Calculated properties

When the reaction OH* + tBuOH → OtBu* + H2O (surface group's replacement) on α-cristobalite SiO<sub>2</sub>(101) surface with 4.9 single silanol groups/nm² (lateral cell size 1.63 nm²) is calculated with r2SCAN+rVV10, the TS bond length of the new H-O bond is 1.25 Å, the TS bond length of the new Si-O bond is 1.78 Å, the saddle-point distance R(O···H) of the bond broken in the reaction is 1.15 Å, the saddle-point distance R(Si···O) of the bond broken in the reaction is 1.94 Å and the lower bound on the magnitude of the unstable-mode frequency at the transition state is 826 cm⁻¹.